DD-r2SCAN + one-dimensional multiphonon theory with HSE06 coupling gives interstitial N in zinc-blende GaAs (space group F-43m) (net spin 0 μB at charge +1 and 1 μB at charge 0, in a metastable form at charge +1) (remark: one charge would lose its carrier to a band; such values missed their lab check badly, and real capture can be far faster) a σ_p (direct multiphonon, 300 K, q = 0) of 1e-15 cm².
HSE06 + one-dimensional multiphonon theory gives a Mg dopant on an Al site next to H in an interstitial position in alpha-aluminum(III) oxide (space group R-3c) (net spin 1 μB at charge +1 and 0 μB at charge 0, in a metastable form at charge +1) (remark: one charge is never the lowest (negative U); from an extrapolated curve; such values missed their lab check badly, and real capture can be far faster) a σ_p (direct multiphonon, 300 K, q = 0) of 5e-18 cm², a σ_p (direct multiphonon, 150 K, q = 0) of 1.5e-18 cm², a σ_p (direct multiphonon, 450 K, q = 0) of 1.5e-17 cm², a hole capture coefficient C_p at 300 K by direct multiphonon capture, initial charge state 0 of 4e-11 cm³/s and a local Arrhenius activation energy of the cross-section for capturing a hole at charge 0, near 300 K of 0.07 eV.
HSE06 + one-dimensional multiphonon theory predicts that interstitial Ru in 4H-SiC (space group P63mc) (net spin 1 μB at charge +1 and 0 μB at charge 0, in a metastable form at charge 0) (remark: one charge is never the lowest (negative U); a lower electronic state was found; the carrier changes its orbital on the way; from an extrapolated curve; near or past the s-wave limit, so it only shows fast capture; such values missed their lab check badly, and real capture can be far faster) has a direct nonradiative multiphonon electron capture cross section at T = 300 K, initial charge state +1 of 4.2e-14 cm², a direct nonradiative multiphonon electron capture cross section at T = 150 K, initial charge state +1 of 8e-14 cm², an electron capture coefficient C_n at 300 K by direct multiphonon capture, initial charge state +1 of 8.3e-07 cm³/s and an E_a of the electron capture cross section around 300 K, defect initially in charge state +1 of -0.03 eV.
HSE06 + one-dimensional multiphonon theory gives interstitial N in HfZrO4 (space group Pc) (net spin 1 μB at charge -2 and 0 μB at charge -3) (remark: one charge is never the lowest (negative U); the same atoms are lower as another defect; the host also self-traps holes; from an extrapolated curve; other routes probably dominate; such values missed their lab check badly, and real capture can be far faster) a σ_p (direct multiphonon, 300 K, q = -3) of 7.9e-20 cm², a σ_p (direct multiphonon, 150 K, q = -3) of 3.2e-20 cm², a σ_p (direct multiphonon, 450 K, q = -3) of 2.6e-19 cm², a hole capture coefficient C_p at 300 K by direct multiphonon capture, initial charge state -3 of 5.9e-13 cm³/s and a local Arrhenius activation energy of the cross-section for capturing a hole at charge -3, near 300 K of 0.06 eV.